Computed values

We ran G0W0@r²SCAN on HfSiS [P4/nmm] and found that its narrowing of the bands at the Fermi level by G0W0 from r2SCAN is -4 %, its occupied bandwidth by G0W0 from r2SCAN is 12.48 eV and its quasiparticle weight Z at the Fermi level by G0W0 from r2SCAN is 0.745.

We ran G0W0@r²SCAN on Chevrel phase LiMo6Se8 and found that its narrowing of the bands at the Fermi level by G0W0 from r2SCAN is 2 %, its occupied bandwidth by G0W0 from r2SCAN is 5.72 eV and its quasiparticle weight Z at the Fermi level by G0W0 from r2SCAN is 0.659.